We ran r²SCAN on S trapped at a vacancy of Al in Al3Sc [Pm-3m] (remark: not checked against measurements) and found that its log₁₀ c_v for 50% S trapping at 100 °C (c_v in vacancies per host atom) is -40.3, its log₁₀ c_v for 50% S trapping at 400 °C (c_v in vacancies per host atom) is -22.5 and its log₁₀ c_v for 50% S trapping at 800 °C (c_v in vacancies per host atom) is -14.2.